{"formula": "Co7Pd4Ni5", "sg": "Pmm2", "case": "Fe replacing Ni (next to 2 Co, 8 Ni and 2 Pd), Fe doping level: 10%", "xc": "DFT-PBEsol", "lattice parameter a [angstrom]": 2.572, "unit-cell edge length b [angstrom]": 4.120, "unit-cell edge length c [angstrom]": 17.55, "⟨d⟩ from the doped site to its 12 NNs [angstrom]": 2.517, "ΔV/V (per-atom volumes) [%]": 0.266}
{"formula": "HfIrAl2", "sg": "Cmcm", "xc": "PET-OMat-S (machine-learned potential)", "G_Hill [GPa]": 63.86, "polycrystalline Young's modulus (Hill) [GPa]": 167.1, "VRH Poisson's ratio": 0.308, "polycrystalline longitudinal sound velocity [km/s]": 4.712, "transverse wave speed cT in a polycrystalline solid [km/s]": 2.480, "Debye temperature derived from elastic moduli [K]": 321.2}